Simulation summary

r²SCAN predicts that N substituting for C in Nb4InC2Se (P-6m2) (25% N) has an a-axis lattice constant of 3.285 angstrom, a unit-cell parameter c of 13.07 angstrom, an average distance from the dopant site to its 6 nearest neighbors of 2.175 angstrom and a ΔV_atom/V_atom of -0.152 %.